DFT results

Formula; Symmetry; Theory; Result; experimental value
Mn1 Rb2 Sc2 Se6; C2/m; r2SCAN+rVV10; "energy above the convex hull 39 meV atom⁻¹; E_coh 4.21 eV/atom; density 4.31 g/cm^3"; -
Ag2PbGeS4; Ama2; r²SCAN; "energy above the convex hull 0.0 meV atom⁻¹; E_coh 3.44 eV/atom; density 5.68 g/cm^3; formation enthalpy with spin-orbit coupling -0.372 eV/atom"; Ag2PbGeS4 (phase not stated): formation enthalpy -0.3933 eV/atom (298 K, saturated solid solution based on the compound, extrapolated from 240-290 C, EMF)